Computed values

Q: What does r²SCAN, harmonic give for tetragonal PbZr$_{3}$ (I4/mmm)?
A: The lowest optical phonon at Γ (negative if imaginary) by r2SCAN is 105 cm⁻¹, the highest phonon at Γ without the LO shift by r2SCAN is 196 cm⁻¹, the lowest phonon among the waves that double the cell (negative if imaginary) by r2SCAN is 53 cm⁻¹, the most imaginary phonon (negative, or 0 if there is none) by r2SCAN is 0 cm⁻¹, the top of the phonon spectrum by r2SCAN is 196 cm⁻¹ and the mean phonon frequency by r2SCAN is 124 cm⁻¹.

Task: estimate the PBEsol result for tetragonal Pd$_{2}$NaSi$_{2}$ (I4/mmm).
Answer: volume 16.7 Å³ per atom

Q: What does a calculation of effective masses (r²SCAN on HSE06's structure, without spin-orbit coupling) give for orthorhombic Ga$_{3}$InAsP$_{3}$ (Pmm2)?
A: The mean hole mass is 0.36 mₑ, the density-of-states mass of the electrons is 0.14 mₑ, the electron mass in the lightest direction is 0.12 mₑ, the electron mass in the heaviest direction is 0.14 mₑ, the electrons' distance to the next band at their edge is 0.29 eV and the density-of-states mass of the holes is 1.25 mₑ.

Task: estimate the PBE result for orthorhombic GaCaBa$_{2}$ (Cmcm).
Answer: volume 43.4 Å³ per atom

Task: estimate the r²SCAN, for the best-conducting or the mean polarisation result for B2 CuLu (remark: above a zero of ε1 at 2.58 eV that is too damped to count).
Answer: energy of the lowest plasmon for the best-conducting or the mean polarisation 11.53 eV

Q: What does a fit to the RPA's screening (on r²SCAN's bands) give for Ga4As3SCl (Pmn21)?
A: The inverse range of the screening is 1.18 Å⁻¹.

Q: What does r²SCAN+U give for rhombohedral MnNi$_{2}$ZnO$_{6}$ (R3)?
A: The formation energy is -1.38 eV per atom.

Q: What does r2SCAN give for monoclinic Li$_{2}$Na$_{3}$IO$_{6}$ (C2/m)?
A: The electronic permittivity is 2.71, the lowest optical vibration is 165 cm⁻¹, the highest vibration at Γ, with the longitudinal shift is 745 cm⁻¹ and the polar coupling factor 1/ε∞ − 1/ε0 is 0.214.

Task: estimate the PBEsol, for the best-conducting or the mean polarisation result for orthorhombic AlGaLi (Cmmm) (wavelength: 250, thickness: 10).
Answer: energy of the lowest plasmon for the best-conducting or the mean polarisation 13.61 eV

Q: What does r²SCAN+rVV10, from the optical spectrum give for tetragonal TlCaP (P4/nmm)?
A: The plasma energy of the free electrons is 3.03 eV.

Task: estimate the r²SCAN+rVV10 result for orthorhombic Si$_{2}$CN$_{4}$ (Aea2).
Answer: calculated Kane energy of the transition across the least direct gap 0.00 eV

Task: estimate the r2SCAN result for tetragonal AlNaTe$_{2}$ (I$\bar{4}$2d).
Answer: volume 33.9 Å³ per atom